A random distribution of interstitial oxygen in titanium trialuminide (I4/mmm) (D0₂₂-type, defect-to-lattice-site ratio 6.2:100) was studied in DFT (PBEsol), where its shortest O–O distance equals 2.41 Å, its minimum O–Ti nearest-neighbor distance equals 2.01 Å, its minimum O–Al nearest-neighbor distance equals 1.79 Å, its shortest Ti–Ti distance equals 3.37 Å, its minimum Ti–Al nearest-neighbor distance equals 2.58 Å and its shortest Al–Al distance equals 2.61 Å.
Within DFT (PBEsol), a random distribution of interstitial oxygen in ruthenium aluminide (Pm-3m) (c = 6.1/100 per lattice site) is found to have a shortest O–O distance of 2.61 Å, a minimum O–Al nearest-neighbor distance of 1.79 Å, a minimum O–Ru nearest-neighbor distance of 1.96 Å, a shortest Al–Al distance of 2.50 Å, a minimum Al–Ru nearest-neighbor distance of 2.40 Å and a shortest Ru–Ru distance of 2.61 Å.
Randomly placed interstitial O atoms in PtSi (Pnma) (3.0 per 100 lattice sites) was studied in DFT (PBEsol) (remark: the perfect host distorts too; many defects may have changed form on relaxing), where its shortest O–O distance equals 2.68 Å, its minimum O–Pt nearest-neighbor distance equals 2.11 Å, its minimum O–Si nearest-neighbor distance equals 1.66 Å, its shortest Pt–Pt distance equals 2.63 Å, its minimum Pt–Si nearest-neighbor distance equals 2.29 Å and its shortest Si–Si distance equals 2.59 Å.